DFT results

transition-state theory on rev-vdW-DF2//r²SCAN+rVV10 run on (101) face of α-cristobalite (SiO2) bearing 4.9 single silanols (≡Si–OH) per square nanometre, reaction O-InMe2* + tBuOH → O-InMe(OtBu)* + CH4 (co-reactant's ligand exchange; following O-H* + InMe3 → O-InMe2* + CH4; the grafted In is bonded to one O and one OH of the surface), 1.63 nm² supercell (remark: r2SCAN+rVV10 missed its lab check on barriers) finished: common logarithm of the rate coefficient in s⁻¹ for reaction from the adsorbed state at T = 100 °C = -2.2, common logarithm of the rate coefficient in s⁻¹ for reaction from the adsorbed state at T = 200 °C = 1.1, common logarithm of the rate coefficient in s⁻¹ for reaction from the adsorbed state at T = 300 °C = 3.2, common logarithm of the rate coefficient in s⁻¹ for reaction from the adsorbed state at T = 400 °C = 4.8